DFT results

CrTaO4F3 (Cc)
functional: r2SCAN
formation energy from the elements: -2.61 eV per atom

InNbRuS5 (I-4)
functional: r2SCAN+rVV10
formation energy from the elements: -0.80 eV per atom

SrMn2PtTe6 (P1)
functional: r2SCAN
formation energy from the elements: -0.71 eV per atom

La3FeTl (P63/mmc)
functional: r2SCAN
formation energy from the elements: -0.14 eV per atom

BaHgSnTe4 (Ama2)
functional: r2SCAN+rVV10
formation energy from the elements: -0.74 eV per atom

As2O3 (P21)
functional: HSE06+D3
formation energy from the elements: -1.19 eV per atom
experiment: As2O3 (phase not stated): formation enthalpy -657 kJ/mol (298 K)

WBi (P2/m)
functional: r2SCAN+rVV10
formation energy from the elements: 0.06 eV per atom

CuZnGaS3 (C222)
functional: r2SCAN
formation energy from the elements: -0.80 eV per atom

YCrCoSi2 (P4/nmm)
functional: r2SCAN
formation energy from the elements: -0.65 eV per atom

Cu2Hg2O5 (Pna21)
functional: r2SCAN+rVV10
formation energy from the elements: -0.55 eV per atom

Zr2Ta3W (R-3m)
functional: r2SCAN
formation energy from the elements: 0.00 eV per atom

RhSiSb (R-3m)
functional: r2SCAN+rVV10
formation energy from the elements: -0.41 eV per atom